Simulation summary

4-monolayer WSe2 film in the AbA/BcB/CaC/AbA configuration, stacking sequence read from the bottom up, capital letters denote anions; DFT (LDA) (remark: not checked against measurements); mean electrostatic potential at layer 2's atoms minus layer 1's (from the bottom): -52.0 mV; mean electrostatic potential at layer 3's atoms minus layer 2's (from the bottom): -65.6 mV; mean electrostatic potential at layer 4's atoms minus layer 3's (from the bottom): -78.0 mV
5-layer stack of BN in Ab Ba Cb Bc Cb stacking, stacking sequence read from the bottom up, capital letters denote anions; rev-vdW-DF2 with spin-orbit coupling (remark: not checked against measurements); mean electrostatic potential at layer 2's atoms minus layer 1's (from the bottom): 24.3 mV; mean electrostatic potential at layer 3's atoms minus layer 2's (from the bottom): -134.7 mV; mean electrostatic potential at layer 4's atoms minus layer 3's (from the bottom): -3.5 mV; mean electrostatic potential at layer 5's atoms minus layer 4's (from the bottom): -28.6 mV
4-layer stack of H-MoTe2 in AbA BaB AcA CaC stacking, stacking sequence read from the bottom up, capital letters denote anions; optB86b-vdW (remark: not checked against measurements); mean electrostatic potential at layer 2's atoms minus layer 1's (from the bottom): 7.2 mV; mean electrostatic potential at layer 3's atoms minus layer 2's (from the bottom): -53.0 mV; mean electrostatic potential at layer 4's atoms minus layer 3's (from the bottom): -10.6 mV
3-monolayer-thick GaSe film stacked AbbA/BccB/CaaC from bottom to top, stacking sequence read from the bottom up, capital letters denote anions; optB86b-vdW (remark: not checked against measurements); mean electrostatic potential at layer 2's atoms minus layer 1's (from the bottom): -14.2 mV; mean electrostatic potential at layer 3's atoms minus layer 2's (from the bottom): -33.5 mV
a 7-layer stack of MoSe2 in AbA BcB CaC AbA BcB CaC AbA stacking, sites lettered from the bottom, anions in capitals; r2SCAN+rVV10 (remark: not checked against measurements); mean electrostatic potential at layer 2's atoms minus layer 1's (from the bottom): -40.3 mV; electron transfer upward from layer 1 to layer 2: 1.40 ×10¹² cm⁻²; mean electrostatic potential at layer 3's atoms minus layer 2's (from the bottom): -49.6 mV; electron transfer upward from layer 2 to layer 3: 1.51 ×10¹² cm⁻²; mean electrostatic potential at layer 4's atoms minus layer 3's (from the bottom): -50.2 mV; electron transfer upward from layer 3 to layer 4: 1.53 ×10¹² cm⁻²
5-layer stack of MoS2 in AbA BcB CaC AcA CbC stacking, stacking sequence read from the bottom up, capital letters denote anions; HSE06 on r2SCAN+rVV10 geometries (remark: not checked against measurements); mean electrostatic potential at layer 2's atoms minus layer 1's (from the bottom): -43.4 mV; mean electrostatic potential at layer 3's atoms minus layer 2's (from the bottom): -51.9 mV; mean electrostatic potential at layer 4's atoms minus layer 3's (from the bottom): -1.1 mV; mean electrostatic potential at layer 5's atoms minus layer 4's (from the bottom): -56.2 mV
3-layer stack of MoSi2N4 in AbBcBbA BaAcAaB AbBcBbA stacking, stacking sequence read from the bottom up, capital letters denote anions; rev-vdW-DF2 with spin-orbit coupling (remark: not checked against measurements); mean electrostatic potential at layer 2's atoms minus layer 1's (from the bottom): 5.3 mV; mean electrostatic potential at layer 3's atoms minus layer 2's (from the bottom): -5.3 mV
5-layer stack of WS2 in AbA CaC AcA BaB AbA stacking, stacking sequence read from the bottom up, capital letters denote anions; r2SCAN+rVV10 (remark: not checked against measurements); mean electrostatic potential at layer 2's atoms minus layer 1's (from the bottom): 60.6 mV; electron transfer upward from layer 1 to layer 2: -1.71 ×10¹² cm⁻²; mean electrostatic potential at layer 3's atoms minus layer 2's (from the bottom): 0.6 mV; electron transfer upward from layer 2 to layer 3: 0.05 ×10¹² cm⁻²; mean electrostatic potential at layer 4's atoms minus layer 3's (from the bottom): 54.8 mV; electron transfer upward from layer 3 to layer 4: -1.69 ×10¹² cm⁻²
4-layer stack of InSe in AbbA BccB CaaC BccB stacking, stacking sequence read from the bottom up, capital letters denote anions; rev-vdW-DF2 with spin-orbit coupling (remark: not checked against measurements); mean electrostatic potential at layer 2's atoms minus layer 1's (from the bottom): 11.2 mV; mean electrostatic potential at layer 3's atoms minus layer 2's (from the bottom): -9.5 mV; mean electrostatic potential at layer 4's atoms minus layer 3's (from the bottom): -8.6 mV
stack of α-In2Se3-type Ga2Se3 (fourfold side up), α-In2Se3-type Ga2Se3 (fourfold side down) and α-In2Se3-type Ga2Se3 (fourfold side up) (bottom to top) in AcBbA BcCaB CbAaC stacking, stacking sequence read from the bottom up, capital letters denote anions; DFT (LDA) (remark: not checked against measurements); mean electrostatic potential at layer 2's atoms minus layer 1's (from the bottom): -18.3 mV; mean electrostatic potential at layer 3's atoms minus layer 2's (from the bottom): 63.3 mV
stack of α-In2Se3 (fourfold side up), α-In2Se3 (fourfold side down) and α-In2Se3 (fourfold side down) (bottom to top) in AcBbA BaAcB AbBcA stacking, stacking sequence read from the bottom up, capital letters denote anions; r2SCAN+rVV10 (remark: not checked against measurements; rough, as the gap is nearly or fully closed); mean electrostatic potential at layer 2's atoms minus layer 1's (from the bottom): 149.5 mV; electron transfer upward from layer 1 to layer 2: -2.99 ×10¹² cm⁻²; mean electrostatic potential at layer 3's atoms minus layer 2's (from the bottom): -1020.5 mV; electron transfer upward from layer 2 to layer 3: -8.42 ×10¹² cm⁻²
a stack of α-In2Se3-type In2S3 (fourfold side down), α-In2Se3-type In2S3 (fourfold side down) and α-In2Se3-type In2S3 (fourfold side up) (bottom to top) in AbBcA BaAcB AcBbA stacking, sites lettered from the bottom, anions in capitals; r2SCAN+rVV10 (remark: not checked against measurements; rough, as the gap is nearly or fully closed); mean electrostatic potential at layer 2's atoms minus layer 1's (from the bottom): -1484.8 mV; electron transfer upward from layer 1 to layer 2: -3.99 ×10¹² cm⁻²; mean electrostatic potential at layer 3's atoms minus layer 2's (from the bottom): 40.3 mV; electron transfer upward from layer 2 to layer 3: -1.13 ×10¹² cm⁻²
a 4-layer stack of GaS in AbbA BccB AbbA BccB stacking, sites lettered from the bottom, anions in capitals; rev-vdW-DF2 with spin-orbit coupling (remark: not checked against measurements); mean electrostatic potential at layer 2's atoms minus layer 1's (from the bottom): -9.1 mV; mean electrostatic potential at layer 3's atoms minus layer 2's (from the bottom): 16.3 mV; mean electrostatic potential at layer 4's atoms minus layer 3's (from the bottom): -22.8 mV